DFT results

crystal & symmetry & case & theory & remark & result \\
\hline
WMoTe4 & P-6m2 & - & PW91 & doubtful & hole conductivity effective mass (directional harmonic mean) 0.549 m_0 \\
MgZnSi₂N₄ & P2₁ & under uniaxial strain of +1.6% in the [100] direction, other dimensions fixed & PBE+D3 & doubtful & hole conductivity effective mass (directional harmonic mean) 1.249 m_0 \\
ordered In₀.₂₅Ga₀.₇₅N & P3m1 & -1% [0001] uniaxial strain & PBEsol & - & hole conductivity effective mass (directional harmonic mean) 0.401 m_0; E_strained − E_unstrained 1.358 meV per atom; uniaxial stress σ (positive in tension) -3.085 GPa \\
CdGe2Cl6 & P-3m1 & - & LDA & doubtful & hole conductivity effective mass (directional harmonic mean) 2.212 m_0 \\
Cs2RbGe3I9 & P-3m1 & - & PBEsol & - & hole conductivity effective mass (directional harmonic mean) 0.061 m_0 \\
ordered Zr₀.₅Ti₀.₅O₂ & P4̄m2 & at p = 4 GPa & PBE & doubtful & hole conductivity effective mass (directional harmonic mean) 1.208 m_0 \\
ordered Ge₁.₅Si₁.₅N₄ & P6̄ & +1% biaxial strain parallel to (0001) & PBEsol & doubtful & hole conductivity effective mass (directional harmonic mean) 2.820 m_0 \\
Mg₂SnSiN₄ & I4̄ & - & GLLB-SC & - & hole conductivity effective mass (directional harmonic mean) 1.106 m_0 \\
CaMg₃H₈ & Immm & at p = 4.5 GPa & PBEsol & - & hole conductivity effective mass (directional harmonic mean) 0.761 m_0 \\
Sr₂HfTiO₆ & Pmm2 & +1.5% biaxial strain parallel to (010) & PBE & doubtful & hole conductivity effective mass (directional harmonic mean) 1.311 m_0 \\
Cs₂Tl₂I₃Cl₃ & R3m & -1% biaxial strain parallel to (0001) & LDA & - & hole conductivity effective mass (directional harmonic mean) 0.642 m_0 \\
ordered Sc₀.₈In₀.₂N & Immm & - & r2SCAN & - & hole conductivity effective mass (directional harmonic mean) 0.487 m_0; arithmetic mean of the Voigt and Reuss shear moduli 146.2 GPa; Hill-averaged Young's modulus 355.1 GPa; polycrystalline Poisson's ratio ν (Hill average) 0.214; vL (polycrystal) 8.789 km s⁻¹ \\
SnPI & Cm & - & PBE+D3 & - & hole conductivity effective mass (directional harmonic mean) 0.629 m_0 \\
MgZnB₄C₄ & P2/m & - & PBE & - & hole conductivity effective mass (directional harmonic mean) 0.867 m_0 \\
ZrSiC₂ & P3m1 & - & LDA & - & hole conductivity effective mass (directional harmonic mean) 0.545 m_0 \\
ordered GaSe₀.₇₅S₀.₂₅ & P3m1 & - & PBE+D2 & - & hole conductivity effective mass (directional harmonic mean) 0.261 m_0 \\